Task: estimate the hybrid DFT (HSE06) result for a (11-20)-oriented LaPtPdIn surface (space group R3m) (film 6.9 angstroms in thickness).
Answer: WF 3.45 eV

Q: What does DFT (r2SCAN) give for the (111) surface of Y2FeGa6 (space group Fm-3m) (4.9 Å film)?
A: The electronic density of states near the Fermi level (within about 0.2 eV) is 0.344 states/eV per atom and the largest local spin magnetic moment μ$_{spin}$ is 2.605 Bohr magnetons.

Q: What does hybrid DFT (HSE06) give for a (0001)-oriented NiSn$_{3}$ surface (space group P6$_{3}$/m) (film 7.9 angstroms in thickness) (remark: doubtful)?
A: The electronic density of states near the Fermi level (within about 0.2 eV) is 0.461 states/eV per atom.

Task: estimate the DFT (PBEsol) result for CaPdZnGa (space group R3m) (remark: without LO-TO splitting).
Answer: highest-frequency Γ mode without LO–TO splitting 221 cm⁻¹